First-principles data

InCuRhZr, (110) thin film, ≈9-Å-thick layer by HSE06 => theoretical energy gap 0.00 eV
PbFCl-type NdSeF(1 0 0) surface, d_slab = 4.0 Å by HSE06 => theoretical energy gap 2.82 eV
orthorhombic Sc3CaLi4 (Cmmm, #65) by HSE06 => density of states within about 0.4 eV of the Fermi energy 0.877 states/eV per atom, Hill-averaged shear modulus GH 14.52 GPa, VRH-averaged elastic modulus E 37.62 GPa, highest zone-center phonon frequency of the computed cell 355.2 cm⁻¹, isotropic Poisson ratio (VRH) 0.296, longitudinal sound velocity vl (polycrystalline) 5.272 km/s
tetragonal RuBaP (P4/nmm, #129) by PBEsol => elastic modulus C33 32.23 GPa, elastic modulus C44 5.19 GPa, isotropic Poisson ratio (VRH) 0.256
AgBS2, (100) thin film, thickness ≈ 13 Å, indices referred to the ordered cell, O substituted for the outermost S by SCAN+rVV10 => ionisation energy 5.87 eV
monoclinic NiFeBaP2 (C2, #5) by PBEsol => density of states within about 0.4 eV of the Fermi energy 0.670 states/eV per atom, largest atomic spin magnetic moment 1.147 Bohr magnetons
tetragonal GaAlZn2Mg12 (P4/mmm, #123) by OFR2 => theoretical energy gap 0.00 eV
tetragonal AlPt3Y2Si4 (P-4m2, #115), neutral point defect V(Pt) (4-fold site), 30-atom cell, μi = μi(pure element) by r2SCAN-L (remark: doubtful: it includes the strain energy of another functional's geometry) => defect formation energy 2.87 eV
tetragonal RuNb2(0 0 1) surface (I4/mmm, #139), d_slab = 14.4 Å by r2SCAN => density of states within about 0.2 eV of the Fermi energy 1.335 states/eV per atom
orthorhombic Ti3SiO(1 1 0) surface (Cmcm, #63), d_slab = 6.0 Å by LDA (remark: doubtful: it includes the strain energy of another functional's geometry) => surface energy σ 2.53 J m⁻²
tetragonal Zn4SrSi3 (P4/mmm, #123), neutral point defect Zn(i), cell size N_atoms = 32 by r2SCAN => density of states within about 0.4 eV of the Fermi energy 0.195 states/eV per atom
triclinic Th2K3Rb5Se8 (P1, #1) by PBEsol => volume per atom 38.2 Å^3/atom